Computed values

hydroxylated monoclinic HfO2(001), with 7.6 bridging OH per nm², F atom (bonded to Si; F-Si 1.59 Å; one of 2 alike) of intact adsorbed SiF4, coverage 0.95 per nm²; HSE06 ΔSCF on r2SCAN+rVV10 geometries (remark: not checked against measurements); ΔBE(F 1s) vs. F bonded to Si in SiF4(g) -3.32 eV